Calculated properties

We ran HSE06 on r²SCAN geometries on an O atom (bonded to 2 In and 2 Zn; 3.07 Å from the defect) at interstitial H (charge +1; as a hydroxyl; nearest metals In at 2.5 Å, In at 2.6 Å, Zn at 2.6 Å, In at 2.7 Å and Zn at 2.7 Å) in amorphous In-Ga-Zn-O (In:Ga:Zn = 5:1:3) (remark: such values missed their lab check; a learned potential made the glass) and found that its ¹⁷O quadrupolar coupling constant C_Q is -2.44 MHz. When Er_Al in α-aluminium fluoride is calculated with DD-RSH-CAM (remark: the host's gap may be too wide; 4f levels left out), the (0/+1) level relative to the valence band maximum is 3.35 eV and the donor ionization energy (0/+1) is 12.17 eV. We ran r²SCAN+rVV10 on the reaction I* + H* → HI(g) (recombinative desorption) at two bonded surface atoms (Si-I and Ge-H) on otherwise H-terminated Si(110) (lateral cell size 1.25 nm²) (remark: the saddle may be that of another motion) and found that its TS bond length of the new I-H bond is 1.68 Å, its TS bond length of the scissile Ge-H bond is 2.21 Å and its TS bond length of the scissile Si-I bond is 4.19 Å. When an N atom (bonded to 4 Ga at 1.92 to 1.99 Å; 3.3 Å from the defect's centre; 3.5 Å into the GaN from the interface) at an N vacancy (charge -1; 4.4 Å into the GaN from the interface) in a stack of GaN(1-100) with an overlayer of SiO2 is calculated with r²SCAN ΔSCF on HSE06 geometries (remark: atoms' shifts narrowly missed their lab check; one small model of the interface), the N 1s CLS vs. the same atom with the defect absent is -0.74 eV. We ran HSE06 on r²SCAN geometries on a Zn atom (bonded to 4 O; 3.72 Å from the defect) at interstitial H (charge +1; as a hydroxyl; nearest metals Zn at 2.5 Å, In at 2.5 Å, In at 2.8 Å, In at 2.9 Å and Ga at 2.9 Å) in amorphous In-Ga-Zn-O (In:Ga:Zn = 3:1:2) (remark: such values missed their lab check; a learned potential made the glass) and found that its ⁶⁷Zn quadrupole coupling C_Q (eQV_zz/h) is 29.3 MHz. We ran rev-vdW-DF2 on the formation of N(CH3)2* and SiH3* from SiH3N(CH3)2* on the Si-terminated (10-12) face of TaSi2 precoated with silicon at 11.8 at./nm² (lateral cell area: 1.53 nm²) (remark: not checked against measurements) and found that its energy of reaction with all species adsorbed separately is -0.62 eV. When a Si atom (in Cl3Si; bonded to 3 Cl, and to Si of the surface) of the adsorbed product of the step SiCl3* → SiCl2* + Cl* (earlier: Si2Cl6 dissociates at its bond to SiCl3; SiCl3 = trichlorosilyl) on bare (0001) face of beta-Si3N4 (adsorbed at a surface density of 0.67 × 10¹⁴ per cm²) is calculated with PBEsol ΔSCF on r²SCAN+rVV10 geometries (remark: its lab check passed, but had no case like this; the surface is metastable, as it has a lower form; the product may have lower forms), the BE(Si 2p3/2) relative to E_vac of the surface prior to adsorption (single-line experimental calibration) is 107.49 eV and the Si 2p3/2 CLS relative to the substrate component is 0.76 eV. We ran r²SCAN on a Ga atom (with a share of the trapped electrons; neighbours O at 1.87, 1.88 and 1.95 Å; nearest metal In at 2.68 Å; 1.64 Å from the defect) at an O vacancy (charge 0; the missing O was bonded to 1 In and 2 Ga; nearest metals Ga at 1.6 Å, In at 1.7 Å, Ga at 2.2 Å, Zn at 2.9 Å and In at 3.1 Å) in amorphous In-Ga-Zn-O (In:Ga:Zn = 2:3:1) (remark: a learned potential made the glass) and found that its excess s-electron population in the atomic sphere over that of the same atom in the absence of the defect is 0.09. We ran HSE06 on B on Si's site with added H near the interface of pseudomorphic Si0.75Ge0.25 on Si(001) (distance from interface 1 into the Si: 7.5 Å) (remark: one site in one model; the passivant doesn't stay bonded at the defect; this method missed its lab check) and found that its isotropic part of the 1H hyperfine tensor at the atom with the largest spin, charge state -1 is 517.5 MHz. When a Zn atom (bonded to 4 O; 3.09 Å from the defect) at interstitial H (charge +1; as a hydroxyl; nearest metals Zn at 2.5 Å, In at 2.7 Å, Zn at 3.0 Å, Zn at 3.1 Å and Ga at 3.4 Å) in amorphous InGaZnO4 of low density (5.24 g/cm³) is calculated with LAK on r²SCAN geometries (remark: such values missed their lab check; a learned potential made the glass; includes a lasting rearrangement of the glass), the ⁶⁷Zn quadrupole coupling C_Q (eQV_zz/h) is 25.4 MHz. When an O vacancy with added NH near the interface of amorphous La2O3 on amorphous SiO2 (1.8 Å into the amorphous La2O3 from interface 1) is calculated with TASK (remark: one site in one model; the passivant doesn't stay bonded at the defect; its depth differs with its charge; the same calculation in HSE06 missed its lab check), the defect level (0/-2) above E_V of a-La2O3 is 3.44 eV. When one F atom on free-standing graphene with a six-atom hole (one ring) whose 6 rim atoms each carry one H is calculated with r²SCAN+rVV10 (remark: barely checked against measurements), the relative stability vs an adatom on the pristine sheet at the deepest site (negative = more stable) is -1.24 eV. We ran HSE06+D3(BJ) on an O vacancy in the near-interface region of amorphous Al2O3 on a single WSe2 layer (1.7 Å from interface 1 on the amorphous Al2O3 side, site bound to 3 Al, Fermi energy at the valence band edge of the WSe2 monolayer, chemical potential from molecular O2) (remark: one site in one model; not converged with the cell's size; a lower structure may be missing; not checked against measurements) and found that its formation energy (q = +2) is 5.13 eV. When W_i in monoclinic hafnia (space group P21/c) (net spin moment: 1 μB for charge +1, 0 μB for charge 0) is calculated with r²SCAN (remark: the spin is unsure; the host also self-traps holes; such barriers missed their lab check, and real ones can be far lower), the classical hole-capture energy barrier from the crossing of the configuration-coordinate curves, initial charge 0 is 2.17 eV and the Marcus-theory energy barrier to hole capture, initial charge 0 is 2.49 eV. When a short-circuited TiN(111)/Hf0.5Zr0.5O2(001)/TiN(111) capacitor with a polar Pca2_1 film and Ti-terminated electrodes (N = 8 cation planes, ordered alloy, strained rock-salt TiN fitted to the film, atomically sharp single-domain model, polarization referenced to cubic fluorite, Mo replacing the electrode metal in the plane touching the top interface, polarization directed away from the top interface) is calculated with TASK on r²SCAN+rVV10 geometries (remark: not checked against measurements; the film became distorted at an interface), the electric field in the film perpendicular to the interfaces (positive in the polarisation direction) is -6.5 MV/cm. We ran r²SCAN+rVV10 on one monolayer of SnSiSe2 in the SnS structure type, oriented with Si,Se above and Sn,Se below (zigzag-direction polar variant, lattice of the polar phase) (remark: not checked against measurements; the gap closes away from the polar form, so it's sensitive to the k-mesh) and found that its total energy with respect to the polar structure is 655.56 meV per 4-atom cell. We ran rev-vdW-DF2 on r²SCAN+rVV10 geometries on the reaction Si-CH3 + CH3OH → Si-OCH3 + CH4 of one molecule with one Si-CH3 bond in hydrogenated amorphous SiC with 42 atomic percent hydrogen (simulated as Si40C44H60) (one 1.87 Å bond selected for a low-lying TS, attacked Si [1 H, 3 C], leaving C [3 H, 1 Si], angles 107°, 112°, 114° to the bond) (remark: the same calculation in r2SCAN+rVV10 missed its lab check on reaction energies; the glass is a bond-switching model) and found that its energy of reaction (referenced to the free gas and pristine glass, with the byproduct desorbed to the gas phase, negative when favorable) is -1.13 eV. When rock-salt MgO with 2 Nb for Mg and 6 Li for Mg in 16 formula units (lowest arrangement found, stress-free, space group Fmmm, pseudocubic axes a ≤ b ≤ c, single domain at 0 K and fixed strain) is calculated with LDA (remark: the same calculation in r2SCAN+rVV10 missed its lab check; r2SCAN+rVV10 misses the rise in permittivity seen in real (Be,Mg)O films), the lowest principal static dielectric constant is 13.7, the intermediate principal static dielectric constant is 14.4 and the largest eigenvalue of the static dielectric tensor is 15.6. We ran r²SCAN+rVV10 on a β-Ga2O3(100) slab in vacuum (6 cation layers, bulk space group C2/m) (Miller-indexed on a 12.2 × 3.0 × 5.8 Å cell, 2×1 surface supercell, no adsorbates, 1 Al replacing Ga per 35 Å² cell in the first subsurface cation layer) (remark: not checked against measurements) and found that its mean change on doping in the bond vectors of cation layer 1, counted from the face near the dopants is 0.02 Å, its mean change on doping in the bond vectors of cation layer 2, counted from the face near the dopants is 0.04 Å, its mean change on doping in the bond vectors of cation layer 3, counted from the face near the dopants is 0.01 Å, its mean change on doping in the bond vectors of cation layer 4, counted from the face near the dopants is 0.00 Å, its mean change on doping in the bond vectors of cation layer 5, counted from the face near the dopants is 0.00 Å and its mean change on doping in the bond vectors of cation layer 6, counted from the face near the dopants is 0.00 Å. We ran G0W0@ωB97X-D3(BJ)//ωB97X-D3(BJ) on gaseous Ir(allyl) (name: (allyl)iridium) (remark: not checked against measurements) and found that its ionization energy of occupied level 7, counted from the highest, degenerate levels grouped is 13.0 eV, its ionization energy of occupied level 8, counted from the highest, degenerate levels grouped is 14.1 eV, its ionization energy of occupied level 9, counted from the highest, degenerate levels grouped is 14.6 eV, its ionization energy of occupied level 10, counted from the highest, degenerate levels grouped is 16.3 eV, its ionization energy of occupied level 11, counted from the highest, degenerate levels grouped is 18.6 eV and its ionization energy of occupied level 12, counted from the highest, degenerate levels grouped is 21.6 eV. When AlH(CH3) adsorbed on Al-terminated RuAl(100) precovered with 1.9 chd per nm² (1.61 nm² cell, chd: 1,3-cyclohexadiene) is calculated with rev-vdW-DF2, the Bader charge on the adsorbate (net) is 0.15 e, the adsorption-induced work function change is 0.07 eV and the maximum harmonic vibrational wavenumber of the adsorbate is 3002 cm^-1. When NO/HfSi(210) (Si termination, lattice parameters b < c < a) is calculated with rev-vdW-DF2 (remark: this method missed its lab check on binding energies), the ΔG_ads (harmonic approximation, 200 °C, 10 Pa) is -2.08 eV, the ΔG_ads (harmonic approximation, 300 °C, 10 Pa) is -1.82 eV and the ΔG_ads (harmonic approximation, 400 °C, 10 Pa) is -1.56 eV. When a surface W atom (bonded to 2 O and 10 W, and to O of the adsorbate; 1.1 Å below the adsorbate-free surface's top heavy atom; one of 2 alike) beside reacted MoO2Cl2 (split into ClMoO2 (on W) and Cl (on W)) on W(110), with half a layer of O in threefold hollows (2×1) (coverage 0.88 per nm²) is calculated with r²SCAN on r²SCAN+rVV10 geometries (remark: other products may be lower), the ground-state Bader charge of W is 0.88 e and the atoms-in-molecules (AIM) charge on W with the core vacancy present and its charge counted is 0.33 e. We ran PBEsol ΔSCF on r²SCAN geometries on the F_O-Li_Mg associate in magnesium oxide (MgO) (charge 0, atom: F with 5 Mg at 2.12 to 2.19 Å and 1 Li at 2.34 Å, part of the defect) (remark: such values missed their lab check, which had only other elements) and found that its F 1s core-level shift with respect to F_O in the +1 charge state is -0.66 eV. When interstitial O near the interface of amorphous Al2O3 on amorphous In3GaZn2O8 (3.6 Å into the amorphous Al2O3 from interface 1, bonded to 1 Al + 1 In + 1 O at charge +1, bonded to 3 Al at charge -2) is calculated with HSE06 (remark: one site in one model; not converged with the cell's size; this method missed its lab check), the effective correlation energy U (negative for negative-U behavior), charge state -1 is -0.24 eV. We ran HSE06 on the As_N-Fe_Ga associate in gallium nitride (GaN) (charge +2, spin 5/2, about Cs symmetry, nucleus: N with 1 Fe at 1.91 Å and 3 Ga at 1.95 to 1.99 Å, 1.91 Å from the atom with the most spin, mean of 2 alike) (remark: a state with opposed spins is lower; not HSE06's ground state) and found that its ¹⁴N HFC principal value A_ii (lowest in magnitude) is 2.61 MHz, its intermediate-magnitude principal value of the ¹⁴N hyperfine tensor is 3.05 MHz, its A(¹⁴N) principal value (largest in magnitude) is 4.48 MHz and its core-polarization contribution to the ¹⁴N isotropic hyperfine coupling constant is -1.55 MHz. When the transition state of the gas-phase abstraction W((CH3)3CN)2(N(CH3)2)2 + CH3 → W((CH3)3CN)2(CH3NCH2)(N(CH3)2) + CH4 (S = 1/2 pathway) is calculated with ωB97X-D3(BJ), the modulus of the imaginary frequency ω‡ is 1513 cm^-1, the net Hirshfeld charge on the first reactant moiety is 0.05 e and the net spin population on the first reactant fragment is 0.45. We ran ωB97M-V//ωB97X-D3(BJ) on gaseous Cr(CO)5(N2)⁺ (cation of: pentacarbonyl(dinitrogen)chromium) and found that its 2S+1 (ground state) is 2. We ran RPBE on r²SCAN geometries on Zn interstitial in a-Ru72B28 (inserted into the largest voids, then relaxed, average over sites) (remark: not checked against measurements; a learned potential made the glass) and found that its E_sol vs. bulk Zn is 0.86 eV. We ran HSE06 ΔSCF on r²SCAN geometries on an O atom (neighbours Ga at 1.85 Å (which has 4 O), Ga at 1.86 Å (4 O), Zn at 2.03 Å (4 O); 3.43 Å from the defect) at an O vacancy (charge 0; the missing O was bonded to 1 In, 1 Ga and 1 Zn; nearest metals In at 1.3 Å, Ga at 1.7 Å, Zn at 3.2 Å, In at 3.4 Å and Zn at 3.5 Å) in amorphous In-Ga-Zn oxide (In:Ga:Zn = 1:2:1) (remark: not checked against measurements; a learned potential made the glass; includes a lasting rearrangement of the glass) and found that its O 1s core-level binding energy shift relative to the O average in the defect-free film is 0.19 eV. When Ru/Co(0001) (single Ru adatom, 0.25 ML I) is calculated with transition-state theory on RPBE (remark: not checked against measurements; the search for paths was incomplete; the added element's arrangement is assumed; the prefactor is assumed, and may be tenfold off), the single-path hopping rate in the second most favorable direction at 25 °C is 760000 s⁻¹, the single-path hopping rate in the second most favorable direction at 100 °C is 1.6e+07 s⁻¹, the single-path hopping rate in the second most favorable direction at 250 °C is 5.4e+08 s⁻¹ and the single-path hopping rate in the second most favorable direction at 400 °C is 3.8e+09 s⁻¹. When Ge on Si's site next to Se on Si's site in diamond cubic Si (space group Fd-3m) (net spin 0 μB at charge +2 and 1 μB at charge +1) is calculated with DD-r²SCAN (remark: such values missed their lab check), the relaxation energy in charge state +2, from the equilibrium geometry of charge state +1 is 0.03 eV, the HR factor, q = +2, starting at the q = +1 geometry is 0.93, the effective phonon energy at charge +2, +2/+1 configuration coordinate is 32 meV, the relaxation energy in charge state +1, from the equilibrium geometry of charge state +2 is 0.03 eV, the HR factor, q = +1, starting at the q = +2 geometry is 0.93 and the effective phonon energy at charge +1, +2/+1 configuration coordinate is 32 meV.